Calculated properties

NbPd8Ti3 in #71 by PET-MAD-S 1.6 (machine-learned potential) -> average volume per atom 15 Å3/atom
ordered Mg0.75Hg0.25O in #156 by SevenNet-l3i5+D3(BJ) (machine-learned potential) -> average volume per atom 13 Å3/atom
Sn2Pb2CGe3 in Pmm2 by r2SCAN -> average volume per atom 27 Å3/atom
ordered Ga0.25Al0.75As0.25Sb0.75 in #38, at 4 GPa by r2SCAN -> average volume per atom 26 Å3/atom
SiV5 in #65, at 3 GPa by PET-OMAD-S (machine-learned potential) -> average volume per atom 13 Å3/atom
Ag3BiCd2O6 in #12, -1% biaxial strain in the (010) plane by HSE12 -> average volume per atom 15 Å3/atom
AgAuPt2 in #10, +2% biaxial strain in the (001) plane by HSE06 -> average volume per atom 16 Å3/atom
Sr2CaAl in P4/mmm by OFR2 -> average volume per atom 39 Å3/atom